Simulation summary

We ran r²SCAN+rVV10 on a surface Si atom (bonded to H and 3 Si; level with the surface's top heavy atom; one of 8 alike) of dimerized Si(100) (2×1) with a monolayer of H, one on each dimer atom and found that its bond distance R(Si–H) is 1.49 angstrom, its shortest Si–Si bond length is 2.36 angstrom and its maximum bond distance r_max(Si–Si) is 2.41 angstrom.

We ran r²SCAN+rVV10 on a surface Si atom (bonded to H, 3 Co and 3 Si; 0.1 Å below the adsorbate-free surface's top heavy atom) beside reacted SiH2(NHtBu)2 (split into C8H21N2Si (on Co and Si) and H (on Co and Si)) on bare CoSi2(111) slab whose topmost trilayer is Si–Co–Si (coverage 0.91 per nm²) (remark: other products may be lower) and found that its bond distance R(Si–H) is 1.70 angstrom, its d_min(Si–Co) is 2.19 angstrom, its largest bond length d(Si–Co) is 2.23 angstrom, its shortest Si–Si bond length is 2.55 angstrom and its maximum bond distance r_max(Si–Si) is 2.61 angstrom.

When a Si atom (in a molecule with no bond to the surface; bonded to H and 3 N) of intact adsorbed SiH(NMe2)3 on OH-terminated α-cristobalite SiO2(101) bearing 4.9 single Si–OH groups per square nanometer (coverage 0.61 per nm²) is calculated with r²SCAN+rVV10, the bond distance R(Si–H) is 1.48 angstrom, the d_min(Si–N) is 1.71 angstrom, the largest bond length d(Si–N) is 1.77 angstrom and the perpendicular height above the outermost heavy atom of the adsorbate-free substrate is 1.7 angstrom.